[GW (G₀W₀@PBE)] rhombohedral HfSiC2 (R3m): computed band gap = 1.63 eV
[DFT (PBEsol)] Ti3VAl2C2 (P3m1): computed band gap = 0.00 eV